Computed values

According to rev-vdW-DF2, Si₂H₆(ads) → SiH₃SiH₂(ads) + H(ads) on Me-amd-precovered (3.2 nm⁻²) Co/Si-terminated CoSi(100) (1.56 nm² cell, Me-amd: N,N'-dimethylacetamidinate) (remark: the layer has a lower arrangement that the search missed) has a Si-H distance in the transition state (breaking bond) of 2.40 Å, a magnitude of the transition state's imaginary frequency (rigid slab) of 420 cm-1, a net Bader charge on the adsorbate in the transition state of -0.29 e and a zero-point correction to the forward barrier of -0.06 eV.

At the rev-vdW-DF2 level, the cleavage of adsorbed SiHCl₃ to adsorbed SiCl₃ plus adsorbed H on Ni/Si-terminated NiSi(111) precovered to 1.9 dmap per nm² (1.54 nm² cell, dmap: 1-dimethylamino-2-propoxide) (remark: the layer has a lower arrangement that the search missed; the barrier may be too low, as DFT didn't follow the whole path) shows a Si-H distance in the transition state (breaking bond) of 1.77 Å, a magnitude of the transition state's imaginary frequency (rigid slab) of 621 cm-1, a net Bader charge on the adsorbate in the transition state of -0.47 e and a zero-point correction to the forward barrier of -0.14 eV.

At the rev-vdW-DF2 level, the reaction SiH2Cl2* → SiHCl2* + H* on Si-terminated C54-TiSi2(111) precovered with 15.4 F per nm² (1.36 nm² cell) (remark: the layer has a lower arrangement that the search missed; the surface itself rearranges; counts from the reactant's rearranged layer; may include a further rebuilding of the surface) shows a Si-H distance in the transition state (breaking bond) of 2.09 Å, a magnitude of the transition state's imaginary frequency (rigid slab) of 593 cm-1, a net Bader charge on the adsorbate in the transition state of -0.38 e and a zero-point correction to the forward barrier of -0.06 eV.